compound & symmetry & system & method & remark & result \\
\hline
CoNi2Cu2 & P-3m1 & - & r2SCAN & - & volume 10.9 Å³ per atom \\
Fe$_{5}$Pt$_{4}$Ni$_{4}$ & P$\bar{1}$, triclinic & - & HSE12s & - & density of states within about 0.4 eV of the Fermi level 0.291 states/eV per atom; spin polarisation near the Fermi level -25.84 %; largest spin moment on one atom 3.650 μB \\
In$_{2}$BP$_{3}$ & I$\bar{4}$m2, tetragonal & - & PBEsol+D3 & doubtful: it includes the strain energy of another functional's geometry & energy of formation 0.03 eV per atom \\
antifluorite dimagnesium carbide & - & - & DD-r2SCANH & - & calculated widest gap near the Fermi level 1.714 eV; calculated gap between filled and empty levels 1.714 eV \\
HfCrP & P$\bar{6}$2m, hexagonal & - & MACE-MPA-0 (machine-learned potential) & - & bulk modulus 194 GPa \\
ordered Ba$_{0.5}$Ca$_{0.5}$IrN & P$\bar{4}$m2, tetragonal & neutral Ca antisite on the Ir site, 24 atoms per supercell & PBEsol & - & density of states within about 0.4 eV of the Fermi level 0.370 states/eV per atom \\
Ti$_{3}$SiGe$_{2}$ & P6$_{3}$/mmc, hexagonal & Nb atom occupying a Ti lattice site (next to 6 Ge), 1 of 18 replaced & PBEsol & - & density of states within about 0.4 eV of the Fermi level 0.429 states/eV per atom \\
Ag$_{3}$PSe$_{4}$ & Pmn2$_{1}$, orthorhombic & Te atom occupying a P lattice site, 1 of 4 replaced & r2SCAN+rVV10 & - & substitution energy 1.24 eV \\
(11$\bar{2}$0) Nb$_{4}$W$_{2}$Mo$_{3}$ surface & P$\bar{3}$m1, trigonal & 6.8 Å thick & HISS & - & density of states within about 0.2 eV of the Fermi level 0.716 states/eV per atom \\
HfTaNb & P3m1, trigonal & neutral Nb monovacancy, vs. pure elements, 27 atoms/cell & r2SCAN+SOC & doubtful: it includes the strain energy of another functional's geometry & defect formation energy 2.37 eV \\
HfNb$_{5}$C$_{4}$ & P$\bar{1}$, triclinic & neutral native Nb interstitial, 30 atoms per supercell & r2SCAN-L & - & density of states within about 0.4 eV of the Fermi level 0.428 states/eV per atom \\
SrIrZnO$_{5}$ & C2/c, monoclinic & - & MS1 & - & density of states within about 0.4 eV of the Fermi level 0.388 states/eV per atom; spin polarisation near the Fermi level -2.56 %; largest spin moment on one atom 1.183 μB \\